Computed values

tetragonal (P42/nmc) HfO<sub>2</sub> doped with 6.25 at.% Ti (cation basis), Hf<sub>30</sub>Ti<sub>2</sub>O<sub>64</sub> SQS supercell, one configuration, matched to the polar phase's (111) plane at -1% biaxial strain, own lowest-energy orientation / DFT (r2SCAN) (remark: the same calculation in r2SCAN+rVV10 missed its lab check; the tetragonal cell is distorted, and is tetragonal only on average) / energy relative to the polar orthorhombic Pca2_1 film: 45.4 meV per formula unit